Simulation summary

orthorhombic Y2BaTe4 [Pnma]; AMSET without the carriers' screening of phonons (r²SCAN's bands fitted to HSE06's, with spin-orbit coupling); electron mobility at 900 K (AMSET): 11 cm²/(V s); AMSET-calculated power factor (PF) at 900 K, maximised over electron concentration: 4.3 μW/(cm K²); AMSET thermopower at n = 10¹⁹ cm⁻³ and T = 900 K: -352 μV/K; maximum n-type thermoelectric figure of merit at 900 K for an assumed κL: 0.31; electron drift mobility along the second-best axis at T = 900 K from AMSET: 7 cm²/(V s); Fröhlich scattering rate for electrons in the pristine material at 900 K: 323.0 per ps